DFT results

## Mn3CoAs2 (P-4m2)
r²SCAN results
shear modulus G: 48.0 GPa
E: 123 GPa
Poisson's ratio ν: 0.28
ρ: 6.94 g/cm³
bulk modulus of elasticity: 92.4 GPa
Ranganathan–Ostoja-Starzewski anisotropy index: 0.15

## PbTi₃O₇ (P2₁/m)
r²SCAN results
elastic stiffness C44: 69.7 GPa
elastic stiffness C55: 69.3 GPa
elastic stiffness C66: 85.1 GPa
elastic stiffness C15: 2.4 GPa
elastic stiffness C25: -19.9 GPa
elastic stiffness C35: 10.9 GPa